Computed values

1. orthorhombic CaCuO<sub>2</sub> (111) surface [Cmmm], O termination above CaCu, O and CaCu and, on the other side, O termination above O and CaCu: r²SCAN average surface energy 0.98 J m⁻², energy of filled surface states above the top of the valence band 0.40 eV, surface LUMO depth below the bulk conduction band minimum 0.25 eV, average isotropic surface stress (positive = tensile) 1.0 N/m
2. monoclinic Lu<sub>2</sub>Cr<sub>2</sub>C<sub>3</sub> (100) surface [C2/m], Lu termination above Cr and, on the other side, C termination above Lu: r²SCAN average surface energy 2.31 J m⁻², average isotropic surface stress (positive = tensile) 0.0 N/m
3. cubic W<sub>3</sub>Fe<sub>3</sub>N (111) surface [Fd-3m], 3 W termination above FeN<sub>3</sub> and, on the other side, 3 Fe termination above 3 W: r²SCAN average surface energy 2.54 J m⁻², average isotropic surface stress (positive = tensile) 2.7 N/m
4. Zr6MnSe2 [P-62m], (11-20) surface, ending in 2 Zr over MnSe2 and, on the other side, ending in Zr over 2 Zr: r²SCAN average surface energy 1.32 J m⁻², average isotropic surface stress (positive = tensile) 1.6 N/m